First-principles data

[DFT (PBEsol)] InGaNSb [#26], uniaxial [001] strain of +2%: density of states within about 0.2 eV of the Fermi level = 0.132 states/eV per atom, energy relative to the unstrained cell = 3.093 meV/atom, uniaxial stress, positive in tension = 2.372 GPa
[r2SCAN+D3(BJ)] SbGaSe₂Te [#156]: lattice constant a = 3.960 Å, lattice constant c = 28.80 Å, density = 6.077 g/cm³, mean distance to the nearest neighbour = 2.765 Å